Simulation summary

ordered Cd0.2Hg0.2Zn0.6Te in Cm, ε_[001] = +3%, uniaxial by Stillinger-Weber (force field) → E_strained − E_unstrained 3.506 meV per atom, uniaxial stress (+ tensile, − compressive) 1.253 GPa
anatase-type SnO2, +1.2% biaxial strain parallel to (001) by PBEsol → E_strained − E_unstrained 2.626 meV per atom, mean in-plane stress σ_∥ (positive = tensile) 2.722 GPa
InGaO3 in Cm, ε_[010] = +2%, uniaxial by HSEsol (remark: doubtful: it includes the strain energy of another functional's geometry) → E_strained − E_unstrained 6.773 meV per atom
Ni2Cu3 in C2/m, +1.2% biaxial strain parallel to (001) by PET-OMat-S (machine-learned potential) → E_strained − E_unstrained 2.288 meV per atom, mean in-plane stress σ_∥ (positive = tensile) 2.639 GPa
rock-salt ScN in Fm-3m, +2.4% uniaxial strain along [110] by PET-MAD-S 1.6 (machine-learned potential) → E_strained − E_unstrained 7.466 meV per atom, uniaxial stress (+ tensile, − compressive) 8.815 GPa
LuNiFeO4 in R3m, -1% biaxial strain parallel to (0001) by PET-OMat-S (machine-learned potential) → E_strained − E_unstrained 1.985 meV per atom, mean in-plane stress σ_∥ (positive = tensile) -2.616 GPa
MnTe in Cmcm, -2.4% uniaxial strain along [010] by MACE-MPA-0 (machine-learned potential) (remark: doubtful: it relaxed to a cell whose proportions differ from the given one's by over 8%) → E_strained − E_unstrained 1.991 meV per atom, uniaxial stress (+ tensile, − compressive) -1.111 GPa
Cu3PS4 in Pmn21, +6.75% shear strain between [100] and [001] by PET-MAD-S 1.6+D3(BJ) (machine-learned potential) → E_strained − E_unstrained 7.478 meV per atom, shearing stress (τ) 2.093 GPa
HfZr2TaSe8 in C2/m, shear strain of +1.2% between the [001] and [010] directions by PBE+D3(BJ) → E_strained − E_unstrained 0.492 meV per atom, shearing stress (τ) 0.561 GPa
CaZnO2 in P3m1, -1% biaxial strain parallel to (0001) by PET-OMat-S (machine-learned potential) → E_strained − E_unstrained 1.922 meV per atom, mean in-plane stress σ_∥ (positive = tensile) -2.633 GPa
ordered Sc0.25Al0.25In0.5N in P2/m, +2% biaxial strain parallel to (001) by PBEsol → E_strained − E_unstrained 11.42 meV per atom, mean in-plane stress σ_∥ (positive = tensile) 8.080 GPa
Na6AsPS4Se4 in P1, +0.5% biaxial strain in the (001) plane by PET-OMAD-S+D3(BJ) (machine-learned potential) → E_strained − E_unstrained 0.188 meV per atom, mean in-plane stress σ_∥ (positive = tensile) 0.266 GPa